Computed values

Calculations on a surface Ga atom (bonded to 5 O, and to C of the adsorbate; 1.6 Å below the adsorbate-free surface's top heavy atom) beside the adsorbed product of the step O-GaMe2* → O-Ga(CH2)* + CH4 (earlier: GaMe3 binds at O-H and loses Me as CH4) on β-phase Ga2O3 (010) facet with a hydroxyl layer of 5.8 terminally bound and 5.8 bridge-bonded OH per nm² (coverage 0.73 per nm²) with r2SCAN+rVV10 (remark: the product may have lower forms) yield a shortest Ga-O bond distance of 1.94 Å, a longest Ga-O bond distance of 2.14 Å and a Ga(surface)-C(adsorbate) bond distance of 2.04 Å.